Simulation summary

crystal	symmetry	system	functional	result
Ta2WRu	No. 216	-	HSEsol	N(E) within ~0.2 eV of EF 0.368 states/eV per atom; ⟨vF⟩ 3.290 10⁵ m/s
InAlSe2Te	No. 8	-0.8% (001) biaxial strain	HSE06+D3(BJ)	N(E) within ~0.2 eV of EF 0.047 states/eV per atom; strain energy per atom 1.264 meV/atom; ⟨σ∥⟩ (tension positive) -1.068 GPa